MACE-MPA-0 (machine-learned potential) run on rhombohedral Sc2In2GaN5 (scandium indium gallium nitride) (R3m), (0001) plane strained biaxially by +1% finished: E_strain = 2.878 meV atom⁻¹, ⟨σ_∥⟩ (tension positive) = 3.842 GPa